Computed values

Task: estimate the r²SCAN result for CrPd₄ in I4/m.
Answer: plasma frequency ωp 4.01 eV, √⟨v_F²⟩ 3.07 ×10⁵ m/s, electrical resistivity times electron MFP 10.9 ×10⁻¹⁶ Ω m², lowest plasma frequency ωp 3.93 eV, ωp,max 4.18 eV and resistivity–mean free path product along the best axis 9.29 ×10⁻¹⁶ Ω m²

Q: What does r²SCAN give for Ti8Sb in I4/mmm?
A: The plasma frequency ωp is 2.52 eV, the √⟨v_F²⟩ is 1.98 ×10⁵ m/s, the electrical resistivity times electron MFP is 16.5 ×10⁻¹⁶ Ω m², the lowest plasma frequency ωp is 2.47 eV, the ωp,max is 2.55 eV and the resistivity–mean free path product along the best axis is 16.5 ×10⁻¹⁶ Ω m².